First-principles data

Formula  Space group  System  Method  Remark  Result
B4 OZn  -  Mn substituting for Zn, charge +1, spin 2, about Cs symmetry, nucleus: Zn with 4 O at 1.96 to 2.02 Å, 3.27 Å from the atom with the most spin, mean of 2 alike  PBEsol on HSE06 geometries  -  CQ(⁶⁷Zn) 7.97 MHz; N↑ − N↓ in the atom's Voronoi cell 0.005 electrons
InGaZnO4  P2/m  vacancy of In, Ga and Zn ordered in rows, charge -1, spin 1, on the In site with 6 O at a mean 2.19 Å, about C2h symmetry, nucleus: Zn with 5 O at 1.96 to 2.21 Å, 2.02 Å from the atom with the most spin, mean of 2 alike  HSE06  this charge is never the stable one  CQ(⁶⁷Zn) -7.78 MHz; nuclear quadrupole coupling asymmetry η 0.54; N↑ − N↓ in the atom's Voronoi cell 0.006 electrons; net s-electron spin within the atom's projector augmented-wave sphere -0.004 electrons; Np↑ − Np↓ in the atom's PAW sphere -0.004 electrons; integrated d spin density inside the atomic PAW sphere 0.014 electrons